Compound; Space group; Theory; Remark; Result; experiment
LiCaP; P6̄2m, #189; PET-OMAD-S+D3(BJ) (machine-learned potential); -; "second-order elastic constant C44 58.39 GPa; Poisson's ratio (Voigt–Reuss–Hill average) 0.174; longitudinal acoustic velocity (polycrystalline average) 7.019 km/s; vt (polycrystal) 4.409 km/s; elastic-constant Debye temperature TD 553.6 K"; -
NiAg; P-6m2; PET-OMat-S (machine-learned potential); -; "second-order elastic constant C44 38.61 GPa; Poisson's ratio (Voigt–Reuss–Hill average) 0.327; longitudinal acoustic velocity (polycrystalline average) 4.508 km/s; vt (polycrystal) 2.287 km/s; elastic-constant Debye temperature TD 314.7 K"; -
ilmenite-type ZnSnO3; R-3; rigid-ion Morse (force field); -; second-order elastic constant C44 40.37 GPa; -
Hf₃Zr₂CN₄; R3m, #160; PET-OMat-S (machine-learned potential); -; "second-order elastic constant C44 164.8 GPa; Poisson's ratio (Voigt–Reuss–Hill average) 0.251; longitudinal acoustic velocity (polycrystalline average) 6.329 km/s; vt (polycrystal) 3.650 km/s; elastic-constant Debye temperature TD 526.4 K"; -
Co₅Cu₃; P6̄m2, #187; PET-OMat-S (machine-learned potential); -; "second-order elastic constant C44 57.82 GPa; Poisson's ratio (Voigt–Reuss–Hill average) 0.310; longitudinal acoustic velocity (polycrystalline average) 5.418 km/s; vt (polycrystal) 2.844 km/s; elastic-constant Debye temperature TD 423.3 K"; -
K₂HgAs; P6₃/mmc, #194; PET-MAD-S 1.6 (machine-learned potential); -; second-order elastic constant C44 11.68 GPa; -
Cu2InScO4; P-3m1; SevenNet-l3i5 (machine-learned potential); -; "second-order elastic constant C44 19.59 GPa; Poisson's ratio (Voigt–Reuss–Hill average) 0.364; longitudinal acoustic velocity (polycrystalline average) 5.741 km/s; vt (polycrystal) 2.658 km/s; elastic-constant Debye temperature TD 373.3 K"; -
bct tin; I4/mmm, #139; PET-OMat-S (machine-learned potential); doubtful: it relaxed to a cell whose proportions differ from the given one's by over 8%; "second-order elastic constant C44 3.99 GPa; Poisson's ratio (Voigt–Reuss–Hill average) 0.429; longitudinal acoustic velocity (polycrystalline average) 2.889 km/s; vt (polycrystal) 1.017 km/s; elastic-constant Debye temperature TD 113.5 K"; "Sn (I41/amd): longitudinal speed of sound 3.43 km/s, transverse speed of sound 1.67 km/s (293 K, isotropic solid); Sn (beta (white tin), I41/amd): Poisson's ratio 0.33; Sn (tetragonal, I41/amd): Debye temperature 195 K (approximate)"